DFT results

| Formula | Case | Theory | Remark | Result |
|---|---|---|---|---|
| a single Mn adatom on Si(111), with one H on each top Si atom | - | r2SCAN+rVV10 | this method missed its lab check on barriers; the adatom is metastable, as it's lower once it enters or rearranges the surface; may depend on the cell and k-mesh | hopping diffusion barrier in the easiest direction 0.252 eV |
| Si-Si scission by F⁻(aq) (Si model cluster: Si(SiH₃)F₂-SiH₃) | 3 further explicit waters, etchant at 1 mol/L, associative path | LC-ωPBE-D3(BJ)/SMD//B3LYP-D4 | this method missed its lab check; no saddle was found, so a constrained structure stands in for it; in ωB97M-V/SMD it lies below a neighboring minimum, so is no barrier from that side | Gibbs energy of the first transition state relative to the separated reactants (Si-F forms, 25 °C) 30.1 kJ/mol |
| Si-substituted ZrO₂ (monoclinic, P21/c) with a Si cation fraction of 6.25% | clamped to the polar phase's (001) plane at -3% biaxial strain, in its own lowest orientation, one quasi-random Zr30Si2O64 cell | LDA | not checked against measurements | calculated band gap (counting any defect levels) 3.35 eV |
| α-cristobalite SiO₂(101) with 4.9 Q3 silanols (single Si-OH) per nm² | reaction O-WCl4* + AlMe3 → O-WMeCl3* + AlMe2Cl (ligand swap with a co-reactant; following O-H* + WCl5 → O-WCl4* + HCl; the grafted W is bonded to one O and one OH of the surface), 1.63 nm² cell | rev-vdW-DF2//r2SCAN+rVV10 | not checked against measurements | activation barrier (from the adsorbed state) 0.00 eV; transition-state energy (relative to the separated reactants) -0.90 eV; reverse barrier (from the adsorbed products) 0.81 eV; overall barrier (largest rise from any state to a later one, desorption included) 1.13 eV |
| initially unpassivated molybdenum (110) surface with bromine adsorbed to an areal density of 10.7 atoms/nm² | 0.84 nm² cell | r2SCAN+rVV10 | this method missed its lab check on level shifts | work function 5.14 eV; change in work function from the unmodified surface 0.48 eV |
| glassy In₂O₃ | O atom (bonded to 4 In; 2.40 Å from the defect) at interstitial H (charge -1; as H on metal; nearest metals In at 1.9 Å, In at 1.9 Å, In at 2.7 Å, In at 2.7 Å and In at 3.4 Å) | HSE06 on r2SCAN geometries | such values missed their lab check; a learned potential made the glass; usually not the lowest form at this charge; includes a lasting rearrangement of the glass | quadrupole coupling C_Q of ¹⁷O -1.54 MHz |
| gaseous SiH(SH) | name: hydrido(sulfanyl)silicon | binary-encounter-Bethe (BEB) theory on Hartree-Fock orbitals with an ωB97M-V threshold | not checked against measurements | total electron-impact ionization cross section at 10 eV 0.206 Å²; total electron-impact ionization cross section at 12 eV 0.870 Å²; total electron-impact ionization cross section at 15 eV 2.22 Å²; total electron-impact ionization cross section at 20 eV 4.30 Å²; total electron-impact ionization cross section at 30 eV 6.73 Å²; total electron-impact ionization cross section at 50 eV 8.12 Å² |
| gaseous Hf(CH2tBu)Cl3 | name: trichloro(neopentyl)hafnium | B2GP-PLYP-D3(BJ)//ωB97X-D3(BJ) | not checked against measurements | vertical ionization energy 9.63 eV; adiabatic ionization energy (the cation is rearranged) 8.71 eV; vertical electron affinity 0.11 eV; adiabatic electron affinity 0.71 eV; anion vertical detachment energy 1.71 eV |